First-principles data

| crystal | space group | method | computed band gap [eV] |
|---|---|---|---|
| Zr4Cr | R-3m | DFT (LDA) | 0.0 |
| ScYNa2SeS3 | Pm | DFT-HSE06 | 2.8 |